Computed values

r2SCAN+rVV10 gives (cyclopentadienyl)tris(dimethylamido)hafnium adsorbed on a full inhibitor layer of C6H6 (bound by C6H6 → C6H6*; 2.5 per nm²), less one molecule per cell, on bare Ru(0001) surface (simulation cell cross-section 1.57 nm²) a minimum C(molecule)–Ru(surface) distance of 2.16 Å, a height of the precursor Hf atom above the topmost heavy atom of the undisturbed layer of 2.1 Å and a Bader charge of the adsorbate of -0.38 e.